Computed values

We ran RPBE//r2SCAN+rVV10 on an initially bare amorphous Al$_2$O$_3$ slab with 0.9 O/nm² removed and 2 Br added in place of each (1.11 nm² surface cell) (remark: a rebuilt layer, which a real surface needn't reach; one patch of a glass that a learned potential made) and found that its vacuum-level shift ΔE$_{vac}$ from the unmodified surface, with the slab-interior potential as reference is 0.63 eV. We ran rev-vdW-DF2//r2SCAN+rVV10 on the pristine monoclinic ZrO$_2$($\bar{1}$11) slab after adding 1.5 HCl per nm² as adsorbate (1.33 nm² surface cell) and found that its vacuum-level shift ΔE$_{vac}$ from the unmodified surface, with the slab-interior potential as reference is 0.15 eV. We ran rev-vdW-DF2//r2SCAN+rVV10 on initially bare tetragonal SrTiO3(001), TiO2-ended, after replacing 5.0 O per nm² by S (1.21 nm² surface cell) (remark: a rebuilt layer, which a real surface needn't reach) and found that its vacuum-level shift ΔE$_{vac}$ from the unmodified surface, with the slab-interior potential as reference is 0.73 eV. We ran HSE06//r2SCAN+rVV10 on SnO$_2$(110) (rutile, initially clean) following 1:2 O-to-Br exchange of 2.3 O/nm² (1.29 nm² surface cell) (remark: sensitive to the slab's thickness) and found that its vacuum-level shift ΔE$_{vac}$ from the unmodified surface, with the slab-interior potential as reference is 0.06 eV. We ran HSE06//r2SCAN+rVV10 on β-Si3N4(0001) with 6.0 OH and 6.0 NH per nm², after adsorbing 1.3 HCl per nm² (1.50 nm² cell) (remark: a rebuilt layer, which a real surface needn't reach; the starting surface has a lower form) and found that its vacuum-level shift ΔE$_{vac}$ from the unmodified surface, with the slab-interior potential as reference is 0.03 eV. We ran HSE06//r2SCAN+rVV10 on diamond(100)-(2×1), with one H on each dimer atom, after replacing 7.9 H per nm² by Cl (1.01 nm² surface cell) (remark: r2SCAN+rVV10 missed its lab check on level shifts) and found that its vacuum-level shift ΔE$_{vac}$ from the unmodified surface, with the slab-interior potential as reference is 2.26 eV. We ran r2SCAN+rVV10 on clean Si$_{0.5}$Ge$_{0.5}$(100)-p(2×2) with asymmetric dimers after uptake of 13.1 O/nm² (1.23 nm² surface cell) (remark: a rebuilt layer, which a real surface needn't reach; one random arrangement of the alloy; this method missed its lab check on level shifts) and found that its vacuum-level shift ΔE$_{vac}$ from the unmodified surface, with the slab-interior potential as reference is -0.53 eV. When a restructured fluorinated hexagonal-La$_2$O$_3$(0001) slab with F, after exchanging 2.5 O per nm² for 2 F each (1.20 nm² surface cell) is calculated with RPBE//r2SCAN+rVV10 (remark: a rebuilt layer, which a real surface needn't reach), the vacuum-level shift ΔE$_{vac}$ from the unmodified surface, with the slab-interior potential as reference is 0.17 eV. We ran rev-vdW-DF2//r2SCAN+rVV10 on initially bare GaN(10-10), after replacing 2 N by 3 O at 1.0 places per nm² (0.99 nm² cell) and found that its vacuum-level shift ΔE$_{vac}$ from the unmodified surface, with the slab-interior potential as reference is 0.46 eV. We ran HSE06//r2SCAN+rVV10 on monolayer H-terminated Ge(111) (one H per top Ge atom) after uptake of a further 1.6 H atoms per nm² (1.25 nm² surface cell) (remark: a rebuilt layer, which a real surface needn't reach; r2SCAN+rVV10 missed its lab check on level shifts) and found that its vacuum-level shift ΔE$_{vac}$ from the unmodified surface, with the slab-interior potential as reference is 0.12 eV. We ran RPBE//r2SCAN+rVV10 on anatase TiO$_2$(001) after O-to-F exchange of 7.0 O atoms/nm² (2 F per O removed), starting from the clean surface (1.28 nm² surface cell) (remark: the starting surface has a lower form) and found that its vacuum-level shift ΔE$_{vac}$ from the unmodified surface, with the slab-interior potential as reference is 2.02 eV. When N adsorbed on clean InP(110), coverage 1.4 nm⁻² (1.47 nm² surface cell) is calculated with rev-vdW-DF2//r2SCAN+rVV10 (remark: a rebuilt layer, which a real surface needn't reach; r2SCAN+rVV10 missed its lab check on level shifts; this coverage is unstable against its neighbours, or a lower structure was missed), the vacuum-level shift ΔE$_{vac}$ from the unmodified surface, with the slab-interior potential as reference is 0.29 eV.